Simulation summary

* BaTiTeO6 in P312: HSE calculated least direct gap 4.19 eV, calculated band gap with spin-orbit coupling 4.18 eV
* vanadium molybdenum oxide V2Mo2O11 in #1, ISPIN = 1: r²SCAN+rVV10 formation energy -2.2 eV/atom
* hafnium tin oxide HfSnO4 in #13: r²SCAN binding energy of a hydrogen-like donor 34.4 meV, orbital radius of a hydrogen-like donor 12.8 Å, static permittivity that screens a point charge 16.1
* aluminum telluride Al7Te10 in #155: r²SCAN+rVV10 volume 32 Å³/atom